{"compound": "BeCd3S2Se2", "space_group": "R3m, no. 160", "system": "+1% (10-10) biaxial strain", "method": "PBEsol", "remark": "doubtful", "mean electronic relative permittivity": 6.819, "long-wavelength refractive index (mean over directions)": 2.611}
{"compound": "Ge2BiSbSe5", "space_group": "R3m, no. 160", "method": "rVV10", "shear modulus (Hill average) [GPa]": 13.64, "Young's modulus (Hill average) [GPa]": 36.29, "elastic constant C11 [GPa]": 72.10, "elastic constant C12 [GPa]": 29.00, "elastic constant C13 [GPa]": 21.66, "elastic constant C33 [GPa]": 43.83}